Relaxed structures from a DFT study of an extra B atom in amorphous Ti35Al15N50

They can include metastable forms, forms that only their symmetry keeps from distorting, and reference structures, such as a clean host or a free molecule. Many lattices were held, and may come from another functional. Learned potentials proposed many of the starting structures, and made any amorphous part.

A cell of the glass with one added B atom (18 Al, 1 B, 60 N and 42 Ti atoms), relaxed in r2SCAN:
121
Lattice="10.8072 0.0812 0.0306 0.0777 10.971 -0.2084 0.0383 -0.2111 11.323" pbc="T T T"
N 1.088 4.042 -0.026
Ti 5.76 4.95 -0.009
N 8.599 7.583 -0.049
Ti 9.874 4.113 0.073
Al 3.518 7.079 0.112
N 7.821 4.644 0.275
B 2.043 9.407 0.278
N 0.65 1.02 0.419
N 5.388 6.976 0.678
Ti 9.282 1.423 0.757
N 3.37 9.107 0.817
Ti 5.36 2.21 0.928
N 7.268 1.791 0.953
Ti 9.387 9.269 0.987
N 0.802 9.323 1.068
Al 2.387 4.659 1.151
Ti 4.552 10.516 1.496
N 5.481 4.155 1.819
Ti 9.172 6.541 1.797
Ti 6.412 8.335 1.79
N 9.701 2.995 1.911
Al 0.581 0.081 1.966
Ti 7.643 3.614 1.994
Ti 1.247 7.499 2.054
N 2.889 6.218 2.181
N 4.202 1.464 2.39
N 9.544 0.055 2.488
Ti 4.844 5.968 2.474
N 8.392 8.272 2.462
N 1.916 3.736 2.725
N 5.98 10.076 2.874
Ti 10.464 4.374 2.999
N 10.831 6.404 3.036
Al 2.504 2.049 3.122
Ti 7.98 10.13 3.193
N 8.466 5.312 3.297
N 1.388 0.624 3.547
Ti 4.878 3.308 3.475
N 5.794 7.321 3.606
Ti 9.459 1.762 3.744
Al 2.533 5.101 3.86
Ti 7.749 7.173 4.047
N 1.364 8.365 4.085
Ti 5.084 0.671 4.194
N 4.355 5.001 4.294
Ti 0.436 10.209 4.322
N 10.158 3.412 4.639
N 3.57 2.206 4.688
Al 7.026 2.295 4.689
Ti 5.71 9.04 4.701
Al 0.407 6.895 4.817
N 7.794 9.137 4.909
N 4.017 10.133 4.872
Ti 8.368 4.481 5.054
N 9.719 0.402 5.25
Al 5.275 6.256 5.281
Ti 2.616 0.579 5.359
N 1.497 5.384 5.425
Ti 2.64 8.799 5.536
N 7.109 6.117 5.823
N 6.097 1.171 6.015
Al 0.222 4.086 6.035
Ti 8.029 -0.046 6.1
N 1.251 10.39 6.063
N 3.944 6.99 6.35
N 10.156 7.619 6.264
Ti 4.506 2.624 6.367
Ti 8.07 8.052 6.646
Ti 4.904 10.848 6.659
N 5.895 8.953 6.809
Ti 10.679 1.09 6.95
N 9.425 4.846 6.87
Al 2.761 5.598 6.906
N 3.194 1.201 7.116
N 0.619 2.806 7.324
N 8.891 1.59 7.442
Ti 10.758 9.16 7.445
N 2.253 8.648 7.508
N 3.616 3.98 7.603
Ti 7.02 2.031 7.684
Ti 7.363 5.377 7.665
Al 4.295 8.216 7.742
N 8.642 9.741 7.697
Al 2.318 2.6 7.944
Ti 10.207 6.329 8.035
Ti 2.326 10.607 7.964
Ti 6.681 9.945 8.335
N 1.643 5.898 8.384
N 8.305 6.947 8.369
Ti 9.564 3.468 8.51
N 7.624 3.652 8.647
N 4.374 10.307 8.55
N 0.267 0.046 8.677
Ti 1.885 7.71 9.132
Ti 8.997 0.498 9.15
N 10.707 8.121 9.173
N 6.951 0.834 9.42
Al 4.015 3.78 9.495
N 6.302 5.749 9.468
Ti 8.742 8.56 9.51
Ti 4.883 1.142 9.624
N 4.062 7.752 9.62
N 2.872 2.157 9.665
N 10.131 5.184 9.752
N 6.712 8.967 10.012
Al 1.691 5.149 10.101
Ti 8.192 5.793 10.185
Al 5.801 7.36 10.17
N 2.08 9.633 10.187
Al 3.984 9.571 10.245
N 9.519 2.273 10.264
Al 0.415 10.428 10.273
Ti 7.472 2.608 10.392
N 5.431 2.976 10.401
N 9.285 10.303 10.682
Ti 10.595 6.972 10.845
Al 1.509 2.125 10.859
N 3.528 4.94 10.884
Ti 7.087 10.735 10.99
N 1.677 6.801 11.131
N 4.908 0.107 11.307

A cell of the glass after its guest was taken out (18 Al, 60 N and 42 Ti atoms), relaxed in r2SCAN:
120
Lattice="10.8072 0.0812 0.0306 0.0777 10.971 -0.2084 0.0383 -0.2111 11.323" pbc="T T T"
N 8.678 7.589 -0.106
N 1.114 3.993 -0.036
Ti 5.789 4.954 -0.021
Ti 9.92 4.101 0.072
Al 3.57 7.11 0.158
N 7.877 4.699 0.293
N 0.649 0.887 0.432
N 5.465 6.861 0.671
Ti 9.301 1.398 0.757
N 7.281 1.823 0.935
Ti 5.369 2.249 0.902
N 3.905 8.968 0.898
N 0.334 9.058 1.008
Ti 9.181 9.318 0.955
Al 2.394 4.65 1.147
Ti 4.506 10.616 1.512
Ti 9.028 6.493 1.721
Al 0.626 10.81 1.7
N 5.507 4.138 1.812
N 9.726 2.982 1.908
Ti 6.051 8.369 1.858
Ti 7.652 3.628 1.989
Ti 1.196 7.513 2.021
N 2.908 6.187 2.211
N 8.081 8.251 2.328
N 4.171 1.576 2.38
N 9.459 0.039 2.485
Ti 4.835 5.921 2.487
N 1.871 3.737 2.734
N 5.922 10.15 2.894
Ti 10.465 4.401 2.979
N 10.742 6.452 3.001
Al 2.449 2.027 3.106
Ti 7.9 10.126 3.192
N 8.401 5.318 3.281
N 1.384 0.52 3.478
Ti 4.852 3.287 3.457
Ti 9.472 1.77 3.715
N 5.66 7.363 3.651
Al 2.544 5.081 3.872
Ti 7.667 7.188 3.989
N 1.354 8.367 4.079
Ti 5.072 0.695 4.236
N 4.364 4.957 4.336
Ti 0.428 10.196 4.33
N 10.14 3.432 4.623
N 3.521 2.206 4.693
Al 7.034 2.312 4.69
Al 0.388 6.896 4.789
Ti 5.692 9.062 4.772
N 7.84 9.097 4.881
N 3.993 10.136 4.893
Ti 8.374 4.519 5.046
N 9.732 0.432 5.246
Al 5.252 6.264 5.295
Ti 2.612 0.578 5.393
N 1.487 5.395 5.412
Ti 2.636 8.778 5.528
N 7.107 6.131 5.818
Ti 8.141 10.899 5.892
N 6.104 1.191 6.012
Al 0.229 4.083 6.016
N 1.256 10.391 6.061
N 10.197 7.633 6.279
Ti 4.453 2.657 6.369
N 3.933 6.986 6.369
Ti 8.223 8.013 6.614
N 5.891 8.968 6.795
Ti 4.831 -0.092 6.877
N 9.475 4.872 6.889
Al 2.731 5.621 6.935
Ti 10.686 1.078 6.955
N 3.221 1.211 7.147
N 0.626 2.795 7.304
N 8.897 1.597 7.438
N 2.272 8.643 7.488
Ti 10.816 9.192 7.457
N 3.578 3.984 7.628
Ti 7.03 2.028 7.691
Ti 7.412 5.393 7.661
Al 4.316 8.218 7.748
N 8.643 9.74 7.662
Al 2.304 2.581 7.973
Ti 10.353 6.322 8.083
Ti 2.355 10.562 8.063
Ti 6.676 9.948 8.326
N 1.612 5.941 8.394
N 8.387 6.948 8.359
Ti 9.585 3.453 8.475
N 7.659 3.669 8.632
N 4.468 10.29 8.571
N 0.256 0.022 8.687
Ti 9.043 0.514 9.169
Ti 1.983 7.864 9.233
N 10.762 8.233 9.233
N 6.961 0.853 9.398
Al 3.98 3.772 9.527
N 6.372 5.763 9.464
Ti 8.744 8.575 9.477
Ti 4.836 1.135 9.606
N 4.103 7.735 9.615
N 2.868 2.126 9.689
N 10.186 5.204 9.78
N 2.204 9.734 9.934
N 6.735 8.979 10.017
Al 1.645 5.181 10.109
Ti 8.264 5.805 10.168
Al 5.84 7.359 10.176
N 9.558 2.27 10.262
Al 3.996 9.544 10.347
Al 0.48 10.22 10.316
Ti 7.497 2.623 10.384
N 5.444 2.98 10.37
N 9.233 10.32 10.665
Al 1.487 2.035 10.88
N 3.538 4.937 10.901
Ti 10.686 7.181 10.945
Ti 7.068 10.811 10.944
N 1.744 6.808 11.168
N 4.914 0.173 11.311

A cell of the glass after its guest was taken out (18 Al, 60 N and 42 Ti atoms), relaxed in r2SCAN:
120
Lattice="10.8072 0.0812 0.0306 0.0777 10.971 -0.2084 0.0383 -0.2111 11.323" pbc="T T T"
N 9.205 7.598 -0.066
Ti 9.83 3.985 0.01
N 1.028 4.137 0.028
Ti 5.818 5.023 -0.031
Al 3.492 6.937 -0.043
N 7.914 4.711 0.256
N 0.83 1 0.496
N 5.318 7.072 0.737
Ti 9.33 1.334 0.795
N 7.308 1.864 0.903
Ti 5.42 2.304 0.915
N 3.19 9.688 1.014
Al 2.358 4.772 1.145
Ti 9.263 9.447 1.162
Al 1.61 10.64 1.42
Ti 4.652 10.682 1.525
N 0.406 9.185 1.566
N 5.593 4.195 1.841
Ti 9.146 6.558 1.761
N 9.732 2.952 1.879
Ti 7.686 3.643 1.955
Ti 6.262 8.345 1.954
Ti 1.375 7.564 2.231
N 2.917 6.225 2.275
N 9.105 0.189 2.4
N 4.277 1.574 2.413
N 8.24 8.227 2.425
Ti 4.846 5.947 2.498
N 1.901 3.736 2.69
N 0.056 6.321 2.844
Ti 10.486 4.322 2.95
N 5.934 10.07 3.008
Al 2.512 2.054 3.097
N 8.483 5.325 3.271
N 1.507 0.505 3.387
Ti 7.933 10.134 3.364
Ti 4.928 3.29 3.479
Ti 9.381 1.73 3.644
N 5.714 7.307 3.704
Al 2.555 5.045 3.876
Ti 0.452 10.116 3.992
Ti 7.703 7.138 4.062
N 1.428 8.237 4.093
Ti 5.057 0.66 4.29
N 4.36 4.942 4.302
N 10.152 3.363 4.595
N 3.528 2.2 4.702
Al 7.001 2.275 4.746
Al 0.386 6.817 4.774
Ti 5.649 8.998 4.805
N 9.644 0.173 5.011
Ti 8.373 4.462 5.026
N 7.728 9.023 4.985
N 3.99 10.14 4.953
Ti 2.558 0.565 5.345
Al 5.284 6.149 5.336
N 1.479 5.337 5.408
Ti 2.615 8.824 5.529
N 7.12 6.066 5.849
N 1.165 10.289 5.904
N 6.057 1.094 6.048
Al 0.223 4.022 5.987
Ti 8.115 10.849 5.953
N 10.082 7.548 6.17
Ti 4.404 2.589 6.417
N 4.04 6.734 6.519
Ti 10.639 1.042 6.749
Ti 8.051 7.979 6.672
N 9.438 4.807 6.819
Ti 4.827 10.834 6.769
N 5.811 8.931 6.907
Al 2.719 5.501 6.963
N 3.111 1.157 7.145
N 8.852 1.539 7.303
N 0.586 2.744 7.276
Ti 10.591 9.235 7.252
N 2.471 8.601 7.434
Ti 6.973 1.971 7.678
N 3.533 3.907 7.676
Ti 7.363 5.361 7.728
N 8.593 9.706 7.685
Al 4.321 8.056 7.772
Ti 10.266 6.302 7.909
Al 2.239 2.529 8.023
Ti 2.272 10.495 7.961
Ti 9.544 3.349 8.386
N 1.523 5.864 8.374
N 8.393 6.898 8.39
Ti 6.678 9.909 8.395
N 0.231 0.09 8.489
N 7.595 3.62 8.575
N 4.283 10.383 8.697
N 10.739 8.148 8.903
Ti 1.9 7.739 9.036
Ti 8.997 0.467 9.06
N 6.945 0.834 9.41
Ti 8.838 8.579 9.456
Ti 4.866 1.156 9.647
Al 3.9 3.778 9.592
N 10.082 4.977 9.598
N 6.418 5.86 9.585
N 4.054 7.809 9.731
N 2.85 2.171 9.752
N 1.853 9.576 9.944
Al 1.08 5.291 10.099
N 6.886 8.959 10.103
N 9.542 2.204 10.193
Ti 8.44 5.9 10.216
Al 0.433 -0.181 10.319
Ti 7.479 2.606 10.337
Al 5.831 7.461 10.272
N 5.453 3.037 10.382
Al 3.675 9.636 10.408
N 9.54 10.246 10.658
Ti 0.295 8.218 10.928
Al 1.604 2.225 11.045
N 3.636 4.894 11.028
Ti 7.018 -0.152 11.172
N 1.614 6.81 11.171
N 5.013 0.189 11.323

A cell of the glass after its guest was taken out (18 Al, 60 N and 42 Ti atoms), relaxed in r2SCAN:
120
Lattice="10.8072 0.0812 0.0306 0.0777 10.971 -0.2084 0.0383 -0.2111 11.323" pbc="T T T"
N 9.245 7.591 -0.092
N 4.872 0.377 0.041
Ti 9.832 3.991 0.036
N 1.036 4.143 0.001
Ti 5.822 4.995 -0.04
Al 3.533 7.105 0.093
N 7.915 4.711 0.264
N 0.737 1.04 0.489
N 5.476 6.918 0.703
Ti 9.23 1.356 0.763
Ti 5.371 2.264 0.934
N 3.748 8.982 0.888
N 7.26 1.829 0.959
Al 2.36 4.823 1.105
Ti 9.204 9.394 1.066
N 0.457 9.135 1.404
Ti 4.47 10.587 1.522
Ti 9.128 6.534 1.729
N 5.589 4.152 1.834
N 9.71 2.967 1.892
Ti 6.123 8.382 1.872
Al 0.585 -0.014 1.952
Ti 7.676 3.639 1.964
N 2.929 6.254 2.261
Ti 1.411 7.63 2.284
N 8.126 8.223 2.313
N 4.188 1.581 2.412
N 9.445 0.123 2.457
Ti 4.876 5.928 2.46
N 1.882 3.761 2.669
Ti 10.511 4.349 2.919
N 10.855 6.451 2.865
N 5.905 10.147 2.915
Al 2.475 2.069 3.127
N 8.452 5.348 3.24
Ti 7.897 10.173 3.222
N 1.399 0.582 3.518
Ti 4.898 3.282 3.47
Ti 9.454 1.756 3.708
N 5.695 7.337 3.66
Al 2.554 5.067 3.85
Ti 7.694 7.193 4.001
N 1.427 8.277 4.117
Ti 5.044 0.686 4.257
N 4.362 4.942 4.262
Ti 0.443 10.156 4.297
N 10.134 3.429 4.586
N 3.511 2.218 4.729
Al 7.018 2.278 4.724
Al 0.385 6.839 4.763
Ti 5.677 9.042 4.752
N 7.784 9.092 4.888
N 4 10.145 4.925
Ti 8.36 4.506 4.999
N 9.697 0.337 5.176
Al 5.299 6.161 5.268
Ti 2.551 0.562 5.376
N 1.476 5.348 5.388
Ti 2.689 8.794 5.561
N 7.127 6.1 5.808
Ti 8.096 10.906 5.921
N 6.041 1.131 6.048
Al 0.21 4.047 5.994
N 1.212 10.25 6.084
N 10.115 7.604 6.171
Ti 4.39 2.563 6.435
N 4.048 6.693 6.449
Ti 7.937 8.036 6.652
Ti 4.853 10.8 6.744
N 9.419 4.828 6.824
Ti 10.65 1.078 6.858
Al 2.73 5.479 6.931
N 5.892 8.888 6.868
N 3.138 1.139 7.19
N 0.595 2.777 7.289
Ti 10.547 9.263 7.29
N 8.846 1.552 7.381
N 2.683 8.618 7.448
Ti 6.973 1.97 7.697
N 3.534 3.898 7.692
Ti 7.416 5.362 7.69
Al 4.437 7.948 7.725
N 8.579 9.731 7.683
Ti 10.276 6.371 7.857
Al 2.244 2.526 8.043
Ti 2.276 10.488 7.961
N 1.517 5.883 8.319
Ti 9.519 3.363 8.416
N 8.402 6.928 8.36
Ti 6.645 9.916 8.419
N 0.223 0.095 8.575
N 7.582 3.618 8.584
N 4.388 10.359 8.684
N 10.778 8.175 8.905
Ti 2.001 7.725 8.978
Ti 8.987 0.471 9.126
N 6.918 0.828 9.432
N 6.462 5.805 9.537
Ti 8.83 8.578 9.453
Al 3.886 3.8 9.624
N 10.084 4.977 9.588
N 4.117 7.713 9.634
Ti 4.825 1.134 9.668
N 2.84 2.166 9.774
Al 1.082 5.277 10.043
N 1.944 9.54 9.977
N 6.874 8.931 10.142
N 9.502 2.223 10.219
Ti 8.449 5.881 10.193
Al 5.865 7.382 10.232
Al 0.546 10.706 10.165
Ti 7.452 2.602 10.364
N 5.422 3.008 10.389
Al 3.81 9.517 10.351
N 9.478 10.273 10.65
Ti 0.355 8.11 10.902
N 3.668 4.965 11.043
Ti 7.057 10.806 11.015
Al 1.589 2.224 11.057
N 1.629 6.762 11.114

A cell of the glass with one added B atom (18 Al, 1 B, 60 N and 42 Ti atoms), relaxed in r2SCAN:
121
Lattice="10.8072 0.0812 0.0306 0.0777 10.971 -0.2084 0.0383 -0.2111 11.323" pbc="T T T"
Ti 5.867 4.982 0.048
N 4.85 0.268 0.067
Ti 9.937 4.163 0.209
N 7.925 4.684 0.352
N 0.649 0.764 0.458
N 5.634 6.906 0.821
Ti 9.396 1.294 0.884
N 7.329 1.764 1.014
Ti 5.399 2.202 1.047
N 0.368 8.914 0.984
Ti 9.242 9.321 1.06
Al 1.653 5.079 1.357
N 10.655 5.875 1.409
Ti 8.646 6.369 1.496
Al 1.272 10.645 1.58
Ti 4.426 10.632 1.645
N 2.87 9.577 1.683
N 5.485 4.189 1.871
N 9.742 2.973 1.967
Ti 6.215 8.346 1.983
Ti 7.649 3.605 2.059
Ti 1.833 8.048 2.103
N 2.805 6.275 2.309
N 4.129 1.581 2.429
N 8.166 8.262 2.383
N 9.492 10.983 2.376
Ti 4.765 5.997 2.479
N 1.69 3.865 2.804
Ti 10.345 4.458 2.996
N 5.891 10.155 2.958
Al 2.37 2.179 3.122
N 8.372 5.326 3.209
Ti 7.892 10.17 3.268
N 1.288 0.675 3.489
Ti 4.848 3.367 3.533
Ti 9.498 1.822 3.713
N 5.745 7.338 3.737
Al 2.518 5.143 3.898
N 1.178 8.343 3.994
Ti 7.861 7.215 4.071
Ti 0.279 10.354 4.213
Ti 5.059 0.756 4.262
N 4.338 5.059 4.352
N 3.492 2.279 4.695
N 10.168 3.461 4.679
Al 7.02 2.4 4.771
Ti 5.673 9.073 4.756
Al 0.208 6.925 4.895
N 3.981 10.2 4.945
Ti 8.48 4.587 5.029
N 7.852 9.172 4.957
N 9.676 0.546 5.286
Ti 2.555 0.652 5.366
N 1.495 5.504 5.406
Al 5.409 6.151 5.403
Ti 2.439 8.979 5.474
N 7.28 6.194 5.793
Al 0.267 4.133 6.049
N 6.115 1.241 6.105
N 1.159 10.393 6.083
Ti 8.033 0.04 6.174
Ti 4.467 2.646 6.383
N 10.179 7.732 6.438
Ti 8.001 8.093 6.698
Ti 4.896 10.877 6.696
N 5.907 8.929 6.835
N 9.526 4.895 6.944
Al 2.708 5.562 6.879
Ti 10.669 1.141 6.951
N 4.443 6.361 7.006
N 3.213 1.172 7.129
N 2.667 8.588 7.344
N 0.666 2.84 7.354
N 8.887 1.659 7.523
N 3.502 3.93 7.488
Ti 10.559 9.378 7.469
Ti 7.607 5.334 7.563
Al 4.435 8.071 7.74
Ti 7.02 2.161 7.801
N 8.579 9.805 7.776
Al 2.359 2.553 7.992
Ti 10.313 6.477 7.983
Ti 2.299 10.572 8.039
N 1.495 6.014 8.186
Al 4.828 5.07 8.425
N 8.366 6.953 8.39
Ti 6.642 9.974 8.405
Ti 9.67 3.42 8.549
N 4.491 10.343 8.593
N 0.236 0.08 8.742
N 7.77 3.755 8.827
Ti 1.862 7.926 9.055
Ti 9.034 0.533 9.231
N 10.735 8.299 9.28
N 6.942 0.908 9.489
N 6.296 5.772 9.491
Ti 8.728 8.543 9.6
Ti 4.854 1.146 9.696
N 2.712 1.871 9.684
N 4.089 7.718 9.747
Al 1.419 5.146 9.814
N 10.281 5.181 9.801
N 2.178 9.7 9.89
N 3.725 5.173 9.999
Ti 8.3 5.702 10.067
N 6.716 8.97 10.06
Al 3.958 9.602 10.233
N 9.782 2.277 10.323
B 3.33 6.523 10.322
Al 0.426 10.103 10.3
Al 5.842 7.367 10.369
Ti 7.583 2.661 10.516
Al 3.375 3.431 10.472
N 5.219 2.975 10.612
Al 1.105 1.919 10.671
N 9.215 10.299 10.741
N 1.983 6.704 10.854
Ti 7.074 10.801 11.027
N 1.576 3.754 11.151
Ti 10.807 7.102 11.189
N 8.772 7.351 11.195

A cell of the glass after its guest was taken out (18 Al, 60 N and 42 Ti atoms), relaxed in r2SCAN:
120
Lattice="10.8072 0.0812 0.0306 0.0777 10.971 -0.2084 0.0383 -0.2111 11.323" pbc="T T T"
Ti 5.625 5.007 -0.042
N 4.926 0.274 0.053
Ti 9.947 4.204 0.155
N 7.867 4.695 0.35
N 0.636 0.769 0.477
N 5.536 6.943 0.794
Ti 9.418 1.293 0.905
N 7.361 1.757 0.987
N 0.372 8.951 0.975
Ti 5.441 2.195 1.078
Ti 9.266 9.283 1.063
N 2.995 9.565 1.333
Al 1.627 5.036 1.398
N 10.599 5.817 1.416
Ti 2.018 7.917 1.428
Ti 8.594 6.359 1.5
Al 1.376 10.601 1.525
Ti 4.486 10.637 1.607
N 5.413 4.195 1.827
N 9.715 2.962 1.971
Ti 7.638 3.606 2.032
Ti 6.177 8.332 1.979
N 4.119 1.57 2.401
N 2.762 6.254 2.361
N 8.156 8.254 2.385
Ti 4.716 5.996 2.469
N 9.339 0.024 2.571
N 1.641 3.844 2.857
Ti 10.305 4.447 2.982
N 5.87 10.133 2.988
Al 2.354 2.154 3.088
N 8.337 5.329 3.216
Ti 7.866 10.135 3.258
N 1.359 0.58 3.435
Ti 4.83 3.376 3.51
Ti 9.428 1.811 3.746
N 5.7 7.339 3.748
Al 2.486 5.137 3.935
Ti 7.795 7.194 4.049
N 1.068 8.435 4.162
Ti 0.301 10.312 4.195
Ti 5.042 0.758 4.256
N 4.325 5.04 4.366
N 3.478 2.287 4.658
N 10.122 3.442 4.686
Al 7 2.407 4.766
Ti 5.637 9.076 4.778
Al 0.207 6.945 4.95
Ti 8.465 4.592 5.031
N 7.842 9.143 4.96
N 3.942 10.211 4.954
N 9.687 0.519 5.283
Ti 2.56 0.676 5.354
Al 5.377 6.165 5.409
N 1.462 5.502 5.457
Ti 2.379 8.991 5.499
N 7.262 6.202 5.803
Al 0.231 4.116 6.05
N 6.122 1.236 6.072
N 1.171 10.471 6.055
Ti 8.049 -0.002 6.164
Ti 4.446 2.693 6.345
N 10.233 7.682 6.53
Ti 8.262 8.046 6.673
N 5.824 9.016 6.796
Ti 4.81 -0.027 6.894
Al 2.672 5.595 6.908
Ti 10.67 1.149 6.966
N 9.515 4.891 6.971
N 4.378 6.437 6.978
N 3.21 1.243 7.102
N 0.653 2.849 7.364
N 2.463 8.65 7.423
N 8.887 1.624 7.512
N 3.519 3.977 7.463
Ti 10.723 9.307 7.547
Ti 7.624 5.351 7.553
Al 4.357 8.162 7.699
Ti 7.047 2.141 7.785
N 8.629 9.771 7.752
Al 2.36 2.615 8.001
Ti 2.329 10.672 8.117
Ti 10.421 6.419 8.159
N 1.618 6.014 8.372
N 8.392 6.944 8.397
Ti 6.675 9.954 8.36
Al 4.718 5.197 8.496
Ti 9.693 3.534 8.601
N 4.468 10.454 8.566
N 0.259 0.085 8.754
N 7.741 3.756 8.815
Ti 9.061 0.513 9.205
Ti 2.085 7.912 9.257
N 10.796 8.267 9.34
N 7 0.877 9.478
N 6.249 5.829 9.452
N 4.135 7.938 9.556
Ti 8.739 8.535 9.569
Ti 4.962 1.133 9.661
N 2.667 1.801 9.656
N 10.181 5.188 9.819
N 2.177 9.759 9.93
Al 2.067 5.288 10.017
N 6.759 8.971 10.032
N 3.861 4.923 10.13
Ti 8.186 5.708 10.085
Al 3.97 9.677 10.242
N 9.763 2.267 10.332
Al 5.703 7.416 10.323
Al 0.405 10.057 10.353
Ti 7.555 2.658 10.507
N 5.293 2.85 10.641
Al 3.404 3.23 10.552
Al 1.055 1.913 10.652
N 9.22 10.286 10.749
Ti 7.105 10.758 11.004
N 1.886 6.767 11.099
Ti 10.689 6.91 11.053
N 1.602 3.744 11.171
N 8.716 7.356 11.202

A cell of the glass after its guest was taken out (18 Al, 60 N and 42 Ti atoms), relaxed in r2SCAN:
120
Lattice="10.8072 0.0812 0.0306 0.0777 10.971 -0.2084 0.0383 -0.2111 11.323" pbc="T T T"
Al 3.532 6.924 -0.081
Ti 10.684 7.501 -0.097
Ti 5.75 5.002 -0.001
Ti 9.952 4.115 0.128
N 7.921 4.748 0.342
N 0.744 0.78 0.447
N 5.302 7.06 0.734
Ti 9.452 1.381 0.819
N 7.337 1.843 0.936
Ti 5.432 2.293 0.931
N 3.235 9.639 1.005
Al 2.363 4.645 1.098
Ti 9.218 9.477 1.107
N 0.337 8.882 1.187
Al 1.561 10.406 1.368
N 10.523 6.108 1.467
Ti 8.599 6.443 1.522
Ti 4.645 10.675 1.533
N 5.522 4.192 1.848
N 9.792 3.02 1.925
Ti 6.196 8.363 1.942
Ti 7.67 3.618 2.016
N 2.8 6.192 2.259
Ti 1.151 7.278 2.321
N 4.288 1.547 2.416
N 8.168 8.3 2.401
N 9.236 0.133 2.464
Ti 4.782 5.956 2.522
N 2.027 3.661 2.657
Ti 10.329 4.585 2.938
N 5.917 10.094 3.02
Al 2.498 1.95 3.058
N 1.492 0.378 3.349
N 8.454 5.395 3.28
Ti 7.884 10.165 3.314
Ti 4.834 3.309 3.469
Ti 9.477 1.849 3.653
N 5.718 7.326 3.696
Al 2.495 4.995 3.888
Ti 7.75 7.2 4.053
N 1.254 8.211 4.101
Ti 0.397 10.19 4.131
Ti 5.082 0.691 4.291
N 4.333 4.98 4.338
N 10.17 3.485 4.612
N 3.503 2.183 4.688
Al 7.028 2.358 4.723
Ti 5.675 9.019 4.819
N 3.996 10.102 4.95
Al 0.392 6.76 4.978
N 7.834 9.119 4.97
N 9.723 0.422 5.144
Ti 8.439 4.544 5.07
Al 5.271 6.227 5.327
Ti 2.6 0.534 5.355
N 1.557 5.304 5.497
Ti 2.574 8.773 5.523
N 7.132 6.136 5.833
N 1.186 10.337 5.941
Al 0.252 4.048 6.037
N 6.105 1.21 6.062
Ti 8.099 -0.031 6.15
Ti 4.43 2.618 6.385
N 10.191 7.603 6.388
N 3.997 6.942 6.458
Ti 8.106 8.066 6.687
Ti 4.888 10.876 6.702
Ti 10.686 1.073 6.877
N 9.487 4.872 6.905
N 5.908 8.969 6.866
Al 2.775 5.58 6.972
N 3.163 1.174 7.124
N 0.62 2.782 7.347
N 8.906 1.629 7.41
Ti 10.763 9.223 7.421
N 2.276 8.652 7.465
Ti 7.043 2.095 7.705
N 3.575 3.947 7.687
Ti 7.402 5.401 7.652
N 8.65 9.77 7.715
Al 4.307 8.232 7.798
Al 2.304 2.543 8.002
Ti 10.299 6.342 8.003
Ti 2.34 10.557 8.044
N 1.557 5.966 8.321
N 8.377 6.948 8.378
Ti 6.7 9.983 8.357
Ti 9.626 3.412 8.496
N 0.262 0.065 8.611
N 4.446 10.319 8.607
N 7.701 3.732 8.695
Ti 9.037 0.556 9.156
Ti 1.883 7.853 9.216
N 10.745 8.271 9.294
N 6.992 0.903 9.418
Ti 8.771 8.568 9.53
Ti 4.899 1.148 9.631
Al 3.953 3.728 9.58
N 6.347 5.828 9.556
N 2.92 2.061 9.704
N 10.178 5.135 9.72
N 4.094 7.823 9.715
N 2.117 9.746 9.861
Al 1.313 5.151 9.967
N 6.795 9.023 10.018
Ti 8.267 5.766 10.107
Al 0.412 10.296 10.18
N 9.606 2.286 10.273
Al 5.856 7.458 10.253
Ti 7.539 2.681 10.424
N 5.481 3.007 10.397
Al 3.848 9.655 10.411
N 9.283 10.354 10.697
Al 1.528 1.976 10.886
N 3.659 4.864 10.995
N 1.749 6.732 10.97
Ti 7.053 -0.137 11.164
N 1.195 3.738 11.186
N 8.694 7.383 11.181
N 5.008 0.189 11.312
